Calculated properties

crystal; symmetry; functional; result
monoclinic Ta3V7Si6(31-1) surface; #8; r²SCAN; specific surface energy 2.7 J m-2
monoclinic Cu2NiO4; #15; r²SCAN; "crystallographic density Dx 6.18 g/cc; formation energy ΔEcp relative to the most competing phases 123 meV atom⁻¹; E_coh 4.11 eV per atom"